* β-silicon nitride, silicon-site magnesium (MgSi), charge q = 0, 2S = 2: HSE06 (remark: its small supercell probably lowers the symmetry) d(Mg–N) for the 2 closest N atoms 1.91 angstrom, Mg–N distance (3rd nearest N atom) 1.97 angstrom, 4th shortest Mg–N interatomic distance 2.01 angstrom